Q: What does RPBE ΔSCF on r2SCAN+rVV10 geometries give for an S atom (bonded to 2 C, and to Ti of the surface) of intact adsorbed thiophene on clean C54-TiSi₂(001) (θ = 0.64 nm⁻²) (remark: its lab check passed, but had no case like this; the thin slab distorts; the surface is metastable, as it has a lower form)?
A: The S 2p3/2 BE (vs. EF, one-point calibration to experiment) is 163.32 eV.

Q: What does RPBE//rev-vdW-DF2 give for the reaction Ru(CH3)Cp(CO)2* + H* → RuCp(CO)2* + CH4* on Ru(0001) (remark: this method puts whole depositions too far uphill)?
A: The ΔE_rxn (species adsorbed separately) is -1.29 eV.

Task: estimate the DFT-r2SCAN result for cubic Ta in Im3̄m (compressive loading in the [100] direction, uniaxial stress state).
Answer: compressive load per unit instantaneous area at 6.2% axial shortening 7.01 GPa, compressive load per unit instantaneous area at 6.5% axial shortening 6.78 GPa, compressive load per unit instantaneous area at 7% axial shortening 6.66 GPa, compressive load per unit instantaneous area at 8% axial shortening 7.72 GPa and compressive load per unit instantaneous area at 10% axial shortening 11.1 GPa

Q: What does optB88-vdW//r2SCAN+rVV10 give for the reaction HfCp(NMe2)3 → Hf(C5H5)(NMe2)2* + NMe2* (HfCp(NMe2)3 = (cyclopentadienyl)tris(dimethylamido)hafnium) on amorphous WO3 with 4.1 OH per nm² (a model of tungsten's native oxide) (1.46 nm² cell) (remark: r2SCAN+rVV10 missed its lab check on barriers; one patch of a glass that a learned potential made)?
A: The transition-state energy relative to the adsorbed state is 0.17 eV and the transition-state energy referenced to the reactants at infinite separation is -1.67 eV.

Q: What does DFT-PBEsol give for a single Cu adatom on a pseudomorphic Ni bilayer on Cu(111) (remark: the added element's arrangement is assumed)?
A: The shortest adatom–Ni bond length at the global-minimum site is 2.33 Å, the height above the topmost atom of the clean surface at the most stable adsorption site is 1.77 Å, the Bader charge at the lowest-energy site is 0.07 e, the magnitude of the adatom's Hirshfeld magnetic moment (spin only) at the lowest-energy site is 0.03 μ_B and the ΔE_hcp-fcc is 0.021 eV.

Task: estimate the transition-state theory on rev-vdW-DF2//r2SCAN+rVV10 (no better than guessing on published processes) result for the initial uptake of RuO4 after the inhibitor ethanol (100 Pa; a layer with a one-molecule gap in each cell wherever it stays) on bare TiN(100) substrate compared with an amorphous Si₃N₄ substrate exposing 4.3 NH₂ and 4.3 NH sites per nm² (partial pressure of the precursor: 10 Pa) (remark: this method missed its lab check on sticking probabilities; first steps on ideal surfaces, not a film's selectivity; one patch of a glass that a learned potential made; the limits are for a further step that takes 1 s or no time; the slab has a lower form; this approach missed its lab check on selectivity; uptake on Si3N4 is rough; uptake on TiN(100) is rough).
Answer: lower limit of log10 of the uptake rate on TiN(100) over that on Si₃N₄ at 350 °C 7.8 and upper estimate of the log10 relative uptake rate, TiN (100) versus Si₃N₄, at 350 °C 10.1

Q: What does DFT-r2SCAN give for a Ca dopant on a Dy site in cubic Dy₂O₃ (site 8a, first coordination shell 6 × O, average site–O distance 2.28 Å)?
A: The number of unpaired electrons outside 4f shells in charge state 0 is 1 and the number of unpaired electrons outside 4f shells in charge state -1 is 0.0.

Task: estimate the DD-PBE0 result for F on O's site in amorphous In-Ga-Zn oxide (In:Ga:Zn = 1:3:6) (at an O site originally bonded to Ga at 1.83 Å, Zn at 1.94 Å, Zn at 1.94 Å, Zn at 2.40 Å) (remark: a learned potential made the glass; not checked against measurements; one site in one model).
Answer: reaction energy for filling the oxygen vacancy with ½F₂ (charge state 0 → +1, Fermi level at the CBM, negative if favorable) -3.60 eV and reaction energy for filling the oxygen vacancy with ½F₂ (charge state +2 → +1, Fermi level at the CBM, negative if favorable) -5.00 eV